{"compound": "amorphous GaZnO_x (Ga/Zn = 1/2)", "system": "O atom (bonded to 1 Ga and 2 Zn; 3.04 Å from the defect) at an O vacancy (charge 0; the missing O was bonded to 1 Ga and 2 Zn; nearest metals Zn at 1.6 Å, Zn at 1.6 Å, Ga at 1.6 Å, Zn at 3.3 Å and Zn at 3.4 Å)", "method": "LAK on r2SCAN geometries", "remark": "such values missed their lab check; a learned potential made the glass; the sign means little, as η is near 1", "¹⁷O quadrupolar coupling constant C_Q [MHz]": 4.70}
{"compound": "Al(CH3)2Cl adsorbed on Al-terminated RuAl(100) precovered with 2.5 Me-amd per nm²", "system": "1.61 nm² cell, Me-amd: N,N'-dimethylacetamidinate", "method": "RPBE//rev-vdW-DF2", "remark": "the same calculation in rev-vdW-DF2 missed its lab check on clean surfaces; the clean surface's cell may differ in width", "weakening of adsorption relative to the clean surface (positive if weaker) [eV]": 1.52}
{"compound": "monoclinic HfO2", "system": "Rh_Hf, charge +1, spin 1, about C1 symmetry, nucleus: O with 1 Rh at 1.90 Å and 2 Hf at 2.09 to 2.17 Å, 1.9 Å from the atom with the most spin", "method": "r2SCAN on HSE06 geometries", "nuclear quadrupole coupling constant of ¹⁷O [MHz]": -6.02, "Voronoi atomic spin population ρ [electrons]": 0.133}
{"compound": "wurtzite GaN", "space_group": "P63mc", "system": "Cd on Ga's site next to Mn on Ga's site, charge -1, spin 2, about Cs symmetry, nucleus: Ga with 4 N at 1.94 to 1.95 Å, 3.2 Å from the atom with the most spin, mean of 2 alike", "method": "HSE06", "nuclear quadrupole coupling constant (NQCC) of gallium-69 [MHz]": -4.45, "nuclear quadrupole coupling asymmetry η": 0.48, "Voronoi atomic spin population ρ [electrons]": 0.008, "integrated s spin density inside the atomic PAW sphere [electrons]": 0.003, "net p-electron spin within the atom's projector augmented-wave sphere [electrons]": 0.004, "d-orbital spin population in the atom's PAW sphere [electrons]": 0.002}
{"compound": "cubic CdTe", "system": "Mo_Cd, total spin moment of 3 μB in the +1 charge state and 4 μB in the 0 charge state", "method": "r²SCAN", "remark": "this method missed its lab check", "donor level (+1/0) above E_v [eV]": 0.81, "donor level (+1/0) below E_c [eV]": 0.36}
{"compound": "adsorbed Co(CH2CHCH2)(CO)3 splitting into adsorbed Co(CH2CHCH2)(CO)2 and adsorbed CO on the Si-terminated (111) facet of CoSi2, precovered with 5.4 CH3 nm⁻²", "system": "lateral cell area: 1.49 nm²", "method": "RPBE//rev-vdW-DF2", "remark": "the surface itself rearranges; only an estimate, as no saddle converged; the reactant is unbound in this method, so this means little", "activation energy from the adsorbed reactant [eV]": 1.25}
{"compound": "(0001) face of beta-Si3N4 carrying 6.0 NH2 sites and 6.0 NH sites per nm²", "system": "band of the rock of NH2 bonded to Si (the 2nd highest in wavenumber of 3 such; one mode per cell) at the reacting site after the step N-H* + Hf(NEtMe)4 → N-Hf(NEtMe)3* + HNEtMe, A_cell = 1.5 nm²", "method": "PBEsol", "remark": "not checked against measurements; the product may have lower forms", "surface-normal component of the infrared intensity per cell [km/mol]": 65}
{"compound": "SiFI3 adsorbed on Si-terminated Mo5Si3(110)", "method": "detailed balance with unit sticking on r2SCAN+rVV10//rev-vdW-DF2", "remark": "the same calculation in rev-vdW-DF2 missed its lab check on binding energies", "desorption rate constant at 200 °C, log10(k/s⁻¹)": 9.6, "desorption rate constant at 300 °C, log10(k/s⁻¹)": 10.8, "desorption rate constant at 400 °C, log10(k/s⁻¹)": 11.6}
{"compound": "magnesium and silicon co-doped Al0.75Sc0.25N, rocksalt phase, at 8.33% and 8.33% of the cation sites, respectively", "system": "zero pressure, one Al28Sc12Si4Mg4N48 SQS", "method": "r2SCAN+rVV10", "remark": "not checked against measurements", "a-axis lattice constant [Å]": 4.178}
{"compound": "additional O atom in a-VN", "system": "begun with parallel moments, mean over cells, no tunneling", "method": "r2SCAN + harmonic transition-state theory on rescaled PBEsol geometries and vibrations", "remark": "not checked against measurements; this functional tends to overestimate metals' moments; a most stable site has a host atom moved to another place, and a lower one may have been missed; the magnetic state may change with the impurity at a site; the glass itself settled at a site, which makes this unsure; mostly host atoms move at a saddle, so the prefactor is poor; leaves out a cell with no converged saddle; for H in metallic glasses such barriers are mostly above the measured ones; a learned potential made the glass; may be off by several orders of magnitude", "log₁₀(D/m² s⁻¹) at 25 °C": -56.5, "log₁₀(D/m² s⁻¹) at 100 °C": -46.4, "log₁₀(D/m² s⁻¹) at 400 °C": -28.7}
{"compound": "bare TiN(100) surface", "system": "surface Ti atom (bonded to 5 N, and to Cl and W of the adsorbate; level with the adsorbate-free surface's top heavy atom) beside reacted WCl6 (split into Cl4W (on N and Ti) and 2 × Cl (on Ti)), 0.86 nm⁻² coverage", "method": "RPBE ΔSCF on r2SCAN+rVV10 geometries", "remark": "its lab check passed, but had no case like this; its calibration, in a metal, may not carry over; other products may be lower", "Ti 2p3/2 BE (vs. E_F, one-point calibration to experiment) [eV]": 454.81}
{"compound": "glassy GeSe2", "system": "one triplet O2 molecule, in the limiting constriction of one cell, whose centre lies 2.06 Å from the nearest atom of the undistorted network, shortest contact 2.94 Å for O···Se", "method": "r2SCAN+rVV10", "remark": "a learned potential made the glass; the search can miss sites where the gas takes an electron or reacts", "jump length across the barrier [Å]": 6.3, "maximum host-atom displacement between the endpoints of the migration step [Å]": 0.9, "single-hop migration barrier from the shallower site (coarser settings) [eV]": 0.11, "single-hop migration barrier from the deeper site (coarser settings) [eV]": 0.68}
{"compound": "clean Pd(111) surface", "system": "Cl atom (bonded to 3 Pd of the surface) of the adsorbed product of the step TiCl4 → TiCl3* + Cl*, 0.95 nm⁻² coverage", "method": "r2SCAN ΔSCF on r2SCAN+rVV10 geometries", "remark": "its lab check passed, but had no case like this; the product may have lower forms", "Cl 2p3/2 BE (vs. E_F, one-point calibration to experiment) [eV]": 197.96}
{"compound": "layer of SiO2 on top of Si3N4", "system": "O vacancy (charge 0; 0.2 Å into the amorphous SiO2 from the interface; nearest its centre are Si at 1.4 Å, Si at 1.4 Å and O at 2.1 Å) in a stack", "method": "PBEsol on HSE06 geometries", "remark": "atoms' shifts narrowly missed their lab check; one small model of the interface", "defect-induced Si 2p core-level binding energy shift (initial-state approximation, single atom at 1.4 Å from the defect centre, lower-valued of 2 groups there) [eV]": -0.51, "initial-state Si 2p BE shift due to the defect for the atom with the higher of 2 distinct values 1.4 Å from its center [eV]": -0.34, "initial-state O 1s BE with the defect minus that without it, for one atom 2.1 Å from the defect center [eV]": 0.06, "defect-induced O 1s core-level binding energy shift (initial-state approximation, single atom at 2.4 Å from the defect centre, lower-valued of 2 groups there) [eV]": -0.14, "initial-state O 1s BE shift due to the defect for the atom with the higher of 2 distinct values 2.4 Å from its center [eV]": -0.08, "initial-state N 1s BE with the defect minus that without it, for one atom 2.6 Å from the defect center [eV]": 0.04}
{"compound": "amorphous InGaO_x (In/Ga = 1/1)", "system": "nearest metal to an H on metal at an O vacancy holding two H (charge 0)", "method": "r²SCAN", "remark": "such values missed their lab check, which had only other elements; a learned potential made the glass; some sites include a lasting rearrangement of the glass", "mean absolute ¹¹⁵In NQCC (C_Q) for 7 sites occupied by In [MHz]": 266, "smallest absolute ¹¹⁵In quadrupole coupling constant C_Q among 7 sites where the atom is In [MHz]": 173, "unsigned quadrupolar coupling C_Q of the ¹¹⁵In nucleus, greatest value among 7 sites where the species is In [MHz]": 442, "¹¹⁵In C_Q magnitude std. dev. (1σ, 7 In sites) [MHz]": 97}
{"compound": "intergranular platinum diffusion along the Σ3(111)[1-10] symmetrical tilt boundary in fcc copper", "method": "PBEsol", "remark": "the same calculation in r2SCAN missed its lab check", "ΔE_sub of Pt relative to the most stable Pt state there [eV]": 0.00, "energy of the Pt–vacancy pair on the Cu lattice sites above the Pt ground-state configuration there [eV]": 1.23}